Computed values

We ran r2SCAN+rVV10 on C7H4ONBr (space group P2_1) and found that its energy above hull is 459 meV/atom, its cohesive energy is 5.12 eV/atom and its density is 2.08 g/cm³.